lone Au ad-atom on Ti(0001); GGA-PBEsol (remark: the program warned about an electronic state); closest Ti separation at the diffusion saddle point (lowest-barrier hop): 2.59 angstrom; z_TS − z_top(clean) for the lowest-barrier hop: 1.94 angstrom; absolute Hirshfeld spin moment of the adatom at the saddle point of the easiest hop: 0.02 Bohr magnetons